DFT results

A (0001) thin film of nickel (Ni) (approx. thickness 8 Å, Cu instead of the outermost Ni) was studied in WC, where its magnetic moment equals 0.3 μ_B/atom. tetragonal Co1 Ir1 [P4/mmm] was studied in r2SCAN+rVV10, where its magnetic moment equals 0.8 μ_B/atom. The (100) surface of Sr2FeO3Cl [P4/nmm] (7.7 Å film) was studied in DFT (PBEsol) (remark: not the ground state), where its magnetic moment equals 0.6 μ_B/atom. The (100) face of tetragonal chromium niobate (CrNbO$_4$) [I-4m2] (7.7 Å slab) was studied in DFT (LDA), where its magnetic moment equals 0.5 μ_B/atom. A (101) thin film of copper(II) oxide (CuO) (approx. thickness 8 Å, S instead of the outermost O) was studied in PBE+D4, where its magnetic moment equals 0.1 μ_B/atom. Within DFT (r2SCAN), a (10-10) thin film of Cr1 Sb2 Ti1 (approx. thickness 14 Å, As instead of the outermost Sb) (remark: doubtful) is found to have a magnetic moment of 0.6 μ_B/atom. Within DFT (r2SCAN), the (110) surface of FeAl [Pm-3m] (6.2 Å film) is found to have a magnetic moment of 1.1 μ_B/atom. tetragonal Co1 Fe1 Mn2 Ti2 V2 [P4mm] was studied in DFT (PBEsol), where its magnetic moment equals 0.1 μ_B/atom. A sheet of Ni2SbPS6 [P31m] (1 layer) was studied in DFT (r2SCAN), where its magnetic moment equals 0.2 μ_B/atom. The (111) surface of Co [Fd-3m] (9.4 Å film) was studied in r2SCAN+rVV10, where its magnetic moment equals 1.9 μ_B/atom. A two-dimensional (2D) nanosheet of As1 Fe2 P1 Te6 was studied in DFT (PBE), where its magnetic moment equals 0.0 μ_B/atom. Within AM05, a (010) thin film of titanium monosilicide (TiSi) (approx. thickness 8 Å, Mo instead of the outermost Ti) is found to have a magnetic moment of 0.0 μ_B/atom. Measurements on MnB (Pnma) find a saturation moment per atom of 0.96 μB. FeB-type manganese monoboride [Pnma] was studied in DFT (r2SCAN), where its magnetic moment equals 1.0 μ_B/atom. The (11-20) face of hexagonal iron(II) selenide (FeSe) [P6$_3$/mmc] (3.7 Å slab) was studied in DFT (r2SCAN), where its magnetic moment equals 1.7 μ_B/atom. Within DFT (LDA), the tetragonal Au1 Mn2 Ni1 (110) surface [P4/mmm] (8.3 Å slab) is found to have a magnetic moment of 2.1 μ_B/atom. the monoclinic Hf1 O4 V1 (001) surface [P2$_1$] (9.9 Å slab) was studied in DFT (r2SCAN), where its magnetic moment equals 0.2 μ_B/atom. Within DFT (LDA), the tetragonal Au4 Mn1 (110) surface [I4/m] (9.1 Å slab) is found to have a magnetic moment of 0.9 μ_B/atom. the tetragonal Ag1 Ti2 Zn1 (110) surface [P4/mmm] (6.0 Å slab) was studied in DFT (PBE), where its magnetic moment equals 0.1 μ_B/atom. tetragonal As2 Ca1 Co2 [I4/mmm] was studied in DFT (r2SCAN), where its magnetic moment equals 0.3 μ_B/atom. the tetragonal Fe1 Mn1 V2 (110) surface [P4/mmm] (8.0 Å slab) was studied in DFT (LDA), where its magnetic moment equals 0.0 μ_B/atom. Within DFT (PBEsol), the (100) surface of ThMn2Ge2 [I4/mmm] (8.0 Å film) is found to have a magnetic moment of 0.8 μ_B/atom. Within optB88-vdW, the monoclinic Co1 Ru1 Si2 (100) surface [P2$_1$] (9.1 Å slab) is found to have a magnetic moment of 0.0 μ_B/atom. tetragonal Cu1 Fe2 N1 Pd1 [P4/mmm] was studied in DFT (r2SCAN), where its magnetic moment equals 1.2 μ_B/atom. Within DFT (PBEsol), a two-dimensional (2D) nanosheet of Hf2 S3 Se5 V2 is found to have a magnetic moment of 0.2 μ_B/atom. Within DFT (PBE), orthorhombic Ir1 O3 Sr1 [Cmcm] is found to have a magnetic moment of 0.1 μ_B/atom. Within DFT (PBEsol), the monoclinic Co5 Ni1 (001) surface [P2/m] (12.0 Å slab) is found to have a magnetic moment of 1.5 μ_B/atom. Within DFT (PBEsol), the Heusler MnCo$_2$Si (110) surface [Fm-3m] (5.9 Å slab) is found to have a magnetic moment of 1.0 μ_B/atom. Within DFT (PBE), the B2 CoFe (110) surface [Pm-3m] (6.0 Å slab) is found to have a magnetic moment of 2.3 μ_B/atom. the orthorhombic Co1 Ru3 (100) surface [Imm2] (5.3 Å slab) was studied in DFT (PBE), where its magnetic moment equals 0.4 μ_B/atom. Hf2CoNi2PtSi4 [Cm] was studied in DFT (PBEsol), where its magnetic moment equals 0.0 μ_B/atom. the L10 CoPt (110) surface [P4/mmm] (9.4 Å slab) was studied in DFT (PBEsol), where its magnetic moment equals 1.1 μ_B/atom. EuInCdSb2 [P3m1] was studied in DFT (PBEsol), where its magnetic moment equals 1.4 μ_B/atom.